Computed values

Compound & Symmetry & Functional & L* value & a* coordinate in CIELAB color space & CIE 1976 b* coordinate & CIE 1976 a,b chroma \\
\hline
maldonite (Au2Bi) & - & DFT-r2SCAN & 78 & 0.00 & -5 & 5 \\
Ti4MoRu3 & P4/mmm & DFT-r2SCAN & 81 & 0.00 & 2 & 3 \\
orthorhombic Hf & Cmcm, No. 63 & DFT-r2SCAN & 80 & -3 & 4 & 5 \\
tetragonal Rh2CoGa & P4/mmm, No. 123 & DFT-r2SCAN & 78 & 2 & 1 & 2 \\
Hf5ZrN4 & C2/m & DFT-r2SCAN & 79 & 1 & 3 & 3 \\
orthorhombic Ni5Al3Si2 & Cmcm, No. 63 & DFT-r2SCAN & 71 & 5 & 4 & 6 \\
Pt2CuSi4 & R-3m & DFT-r2SCAN & 79 & -1 & 5 & 5 \\
tetragonal LaPt2As2 & P4/nmm, No. 129 & DFT-r2SCAN & 73 & 1 & -1 & 1 \\
tetragonal PaPuSe4 & P4/mmm, No. 123 & r2SCAN+rVV10 & 68 & 2 & 9 & 9 \\
rhombohedral La2Al17 & R-3m, No. 166 & DFT-r2SCAN & 92 & -1 & 2 & 2 \\
tetragonal NiPtCu & P4/nmm, No. 129 & DFT-r2SCAN & 85 & 0.00 & 4 & 4 \\
SmTiGe & P4/nmm & DFT-r2SCAN & 74 & -2 & 0.00 & 2 \\
Ba6Au5Sb & Immm & DFT-r2SCAN & 71 & -3 & 15 & 16 \\
hexagonal MgZrAu2Ga2 & P-6m2, No. 187 & DFT-r2SCAN & 73 & 6 & -3 & 6 \\
tetragonal CaAu5Zn & I-4m2, No. 119 & DFT-r2SCAN & 87 & -2 & 12 & 12 \\
Ca2RhIn8 & P4/mmm & DFT-r2SCAN & 90 & -3 & 3 & 4 \\